HoSeH (P-6m2); DFT-LDA (remark: not the ground state); magnetization M: 1.32 μ_B/atom
hexagonal Fe6Ge6Hf (P6/mmm, #191), (10-10) in-plane biaxial strain of -1.6%; AM05; magnetization M: 0.55 μ_B/atom